Calculated properties

Crystal & Symmetry & Method & Result \\
\hline
orthorhombic Ga$_{3}$RhSc$_{2}$YGe$_{2}$ & #38 & r2SCAN meta-GGA & electron occupation of the 4d subshell per yttrium atom 2.2; yttrium 4d band centre (filled states only, Fermi level at zero) -3.05 eV; electron occupation of the 3d subshell per scandium atom 1.8; scandium 3d band centre (filled states only, Fermi level at zero) -2.35 eV; electron occupation of the 4d subshell per rhodium atom 8.3; rhodium 4d band centre (filled states only, Fermi level at zero) -3.15 eV \\
hexagonal Zn$_{3}$AuIr$_{2}$Y$_{3}$ & #189 & r2SCAN meta-GGA & electron occupation of the 4d subshell per yttrium atom 2.3; yttrium 4d band centre (filled states only, Fermi level at zero) -2.73 eV; electron occupation of the 5d subshell per iridium atom 8.3; iridium 5d band centre (filled states only, Fermi level at zero) -2.51 eV; electron occupation of the 5d subshell per gold atom 9.7; gold 5d band centre (filled states only, Fermi level at zero) -5.23 eV \\
tetragonal BiPd$_{2}$Zr$_{2}$ & #127 & r2SCAN meta-GGA & mean Bader atomic volume of zirconium 15.0 Å3; mean Bader atomic volume of palladium 21.9 Å3; mean Bader atomic volume of bismuth 27.3 Å3 \\
orthorhombic C$_{19}$H$_{12}$N$_{2}$O$_{2}$ & #20 & HSE06 hybrid DFT & calculated direct band gap 3.62 eV; calculated band gap in the presence of spin-orbit coupling 3.62 eV \\
monoclinic BiAu$_{2}$P$_{2}$ & #12 & r2SCAN meta-GGA & principal component of the electric field gradient at the bismuth site -37.9 ×10²¹ V/m²; asymmetry parameter η of the Bi EFG tensor 0.70; magnitude of e²qQ/h at the Bi site 387 MHz; highest ν$_{NQR}$(Bi) 61.8 MHz; principal component of the electric field gradient at the phosphorus site 5.01 ×10²¹ V/m²; asymmetry parameter η of the P EFG tensor 0.96 \\
hexagonal close-packed Zn & - & r2SCAN meta-GGA & absorption cross section per unit volume of a small sphere in water from 400 to 700 nm 4.2 μm²/μm³; absorption cross section per unit volume of a small sphere in water from 700 to 1350 nm 3.3 μm²/μm³ \\
tetragonal PtTiSc$_{2}$N & #123 & r2SCAN meta-GGA & mean Bader atomic volume of scandium 10.3 Å3; mean Bader atomic volume of titanium 10.9 Å3; mean Bader atomic volume of platinum 33.4 Å3; mean Bader atomic volume of nitrogen 12.4 Å3 \\
Sr3RhTi2O9 & P4/mmm & r2SCAN meta-GGA & cell volume per atom 12 Å³/atom \\
tetragonal ZnLa$_{2}$ & #139 & r2SCAN meta-GGA & electron occupation of the 5d subshell per lanthanum atom 2.5; lanthanum 5d band centre (filled states only, Fermi level at zero) -1.19 eV; electron occupation of the 4f subshell per lanthanum atom 0.1; lanthanum 4f band centre (filled states only, Fermi level at zero) -0.74 eV; electron occupation of the 3d subshell per zinc atom 9.9; zinc 3d band centre (filled states only, Fermi level at zero) -7.15 eV \\
triclinic InAu$_{5}$Pd$_{4}$ & #2 & r2SCAN meta-GGA & principal component of the electric field gradient at the indium site 5.89 ×10²¹ V/m²; asymmetry parameter η of the In EFG tensor 0.86; magnitude of e²qQ/h at the In site 110 MHz; highest ν$_{NQR}$(In) 17.2 MHz \\
orthorhombic Ru$_{5}$Mo$_{2}$W & #42 & r2SCAN meta-GGA & L* 84; CIE a* 0.00; CIE b* -1; CIELAB chroma C* 1 \\
orthorhombic Nb$_{3}$HfC$_{4}$ & #65 & r2SCAN meta-GGA & mean Bader atomic volume of hafnium 10.7 Å3; mean Bader atomic volume of niobium 11.0 Å3; mean Bader atomic volume of carbon 12.1 Å3 \\